Simulation summary

Pb₂B₂O₅ (P1)
functional: r²SCAN
remark: signs depend on the cell's orientation
piezoelectric strain coefficient (d31): -0.9 pC/N
piezoelectric strain coefficient (d32): -3.2 pC/N
piezoelectric strain coefficient (d33): 0.5 pC/N
piezoelectric strain coefficient (d34): 7.2 pC/N
piezoelectric strain coefficient (d35): -0.8 pC/N
piezoelectric strain coefficient (d36): -4.6 pC/N

BaPb₂C₂O₆F₂ (R3̄m)
functional: r2SCAN+rVV10
rms displacement at 298 K (Ba, c): 0.089 Å
rms displacement at 298 K (Ba, perpendicular to c): 0.137 Å
rms displacement at 298 K (Pb, c): 0.098 Å
rms displacement at 298 K (Pb, perpendicular to c): 0.097 Å
rms displacement at 298 K (C, c): 0.111 Å
rms displacement at 298 K (C, perpendicular to c): 0.084 Å

VY₃O₇ (C222₁)
functional: r²SCAN
volume: 12.7 Å³ per atom

AlScSr₂Se₅ (Cmc2₁)
functional: r2SCAN+rVV10 and r2SCAN
strongest infrared line: 179 cm-1
strongest infrared line's intensity: 709 km/mol
total infrared intensity: 2859 km/mol
highest polar longitudinal frequency: 431 cm-1

Sn₂Cd₂Sb₃As (C2), calculated at 600 K
functional: r2SCAN+rVV10
lattice thermal conductivity: 2.0 W/(m K)
isotopically pure lattice thermal conductivity: 2.0 W/(m K)
lattice thermal conductivity in 100 nm grains: 1.2 W/(m K)
lattice thermal diffusivity: 1.5 mm²/s
isochoric heat capacity: 1.26 MJ/(m³ K)
heat capacity weighted anharmonic linewidth percent of frequency: 4.8

Ga₂NiGeO₆ (C2/c), calculated at 300 K
functional: r2SCAN+U
frequency below which heat is carried (50%): 71 cm-1
frequency below which heat is carried (90%): 169 cm-1

Li₂P₂S₆ (C2/m)
functional: r²SCAN
mean longitudinal polar phonon: 33 meV

Ca₄Sb₂Te (I4̄2d), holes
functional: r2SCAN with spin–orbit coupling
Seebeck coefficient at 300 K (doping 1e+18 per cm³): 364 μV/K
Seebeck coefficient at 300 K (doping 1e+19 per cm³): 189 μV/K
Seebeck coefficient at 300 K (doping 1e+20 per cm³): 81 μV/K
Seebeck coefficient at 300 K (doping 1e+21 per cm³): 21 μV/K

Mg3CdTe4 (P-4m2)
functional: r2SCAN+rVV10 and r2SCAN
strongest Raman line: 53 cm-1
strongest Raman line percent of area: 34
strongest Raman line efficiency: 46 ×10⁻⁹ per cm per sr
total Raman efficiency: 140 ×10⁻⁹ per cm per sr
mean electronic permittivity: 5.47

Sc₂S₃ (scandium sesquisulfide) (P3̄m1), calculated at 300 K
functional: r2SCAN+rVV10
median speed (heat carriers along the worst direction): 2.7 km/s
median lifetime (heat carriers along the worst direction): 70 ps

LiMo₂O₉As (Pmmn)
functional: r²SCAN
energy of formation: -1.91 eV per atom

Bi3InSe6 (Cmc21)
functional: r2SCAN+rVV10 and r2SCAN
remark: signs depend on the cell's orientation
piezoelectric stress coefficient (e15): -2.33 C/m²
piezoelectric stress coefficient (e24): 1.21 C/m²
piezoelectric stress coefficient (e31): -1.06 C/m²
piezoelectric stress coefficient (e32): -0.68 C/m²
piezoelectric stress coefficient (e33): 1.76 C/m²